DFT results

CdCr2SeS3 [Imm2]
functional: DFT-r2SCAN
Cr–S nearest-neighbor distance: 2.42 Å
Cd–S nearest-neighbor distance: 2.47 Å
Cr–Se nearest-neighbor distance: 2.52 Å

Ag2TaF8 [C2/m]
functional: DFT-r2SCAN
avg. spin mag. moment per Ag (own + induced): 0.50 μ_B

Ca3In3Ga8 [Immm, no. 71]
functional: DFT-r2SCAN
maximum ρλ over the transport axes: 26.5 ×10⁻¹⁶ Ω m²

Zr3TlS [Cmcm, no. 63]
functional: DFT-r2SCAN
400–700 nm absorption cross section per volume of a sphere in water in the small-particle limit: 15 μm²/μm³
700–1350 nm absorption cross section per volume of a sphere in water in the small-particle limit: 5.2 μm²/μm³

Li3PdSc3O8 [R-3m, no. 166]
functional: DFT-r2SCAN
Bader partial charge averaged over Li sites: 0.91 e
Bader partial charge averaged over Pd sites: 1.38 e
Bader partial charge averaged over Sc sites: 2.06 e
Bader partial charge averaged over O sites: -1.28 e

Ca2BiSbO6 [R-3, no. 148]
functional: DFT-r2SCAN
E_f: -2.22 eV/atom

Y2Zn12Ga5 [R-3m]
functional: DFT-r2SCAN
maximum ρλ over the transport axes: 28.5 ×10⁻¹⁶ Ω m²

InAl2SnSe6 [C2/c, no. 15]
functional: r2SCAN+rVV10
Sn 5p orbital occupancy per atom: 1.9
Se 4p orbital occupancy per atom: 4.6
mean energy of the filled selenium 4p states measured from the Fermi level: -3.22 eV

V2Fe2Au [P4/mbm]
functional: DFT-r2SCAN
mean Bader atomic volume of vanadium: 10.5 Å3
mean Bader atomic volume of iron: 13.6 Å3
mean Bader atomic volume of gold: 20.2 Å3

Sc5HfAg4 [P4/mmm, no. 123]
functional: DFT-r2SCAN
Drude plasma frequency: 3.62 eV
root-mean-square Fermi velocity: 3.60 ×10⁵ m/s
ρ0λ product: 14.6 ×10⁻¹⁶ Ω m²
ωp,min: 2.19 eV
ωp,max: 4.16 eV
ρλ along the most favorable axis: 11.5 ×10⁻¹⁶ Ω m²

Rh3Pd2Pt3 [C2/m, no. 12]
functional: DFT-r2SCAN
magnetic moment: 0.50 μB per atom

BaAgSeI [R-3m, no. 166]
functional: r2SCAN+rVV10
average volume per atom: 34.4 Å^3/atom